r2SCAN-L run on Ca6Pd5 (C2/m) finished: enthalpy of formation = -0.61 eV/atom
r²SCAN run on BiRhSe (P2_13) finished: net magnetic moment μ = 0.00 μB per atom
r²SCAN run on Li3GdAs2 (P-3m1) finished: modulus of rigidity = 48 GPa, Young's modulus (Y) = 113 GPa
r²SCAN run on Ti4AlC3 (P63/mmc) finished: enthalpy of formation = -0.91 eV/atom
r²SCAN run on quadruple perovskite CaCu3Mn4O12 (Im-3) finished: enthalpy of formation = -1.81 eV/atom
HSE06 run on langasite-type STGS finished: computed band-gap energy = 5.82 eV
r²SCAN run on LaZn5 (P6/mmm) finished: net magnetic moment μ = 0.00 μB per atom
r²SCAN run on CaGa2As2 (R-3m) finished: modulus of rigidity = 44 GPa, Young's modulus (Y) = 107 GPa